First-principles data

1. TiCr5Si2 (space group P-4m2): WC (remark: doubtful: it includes the strain energy of another functional's geometry) alloy formation enthalpy from the Pm-3n parent compounds Ti3Si and Cr3Si -8.493 meV per atom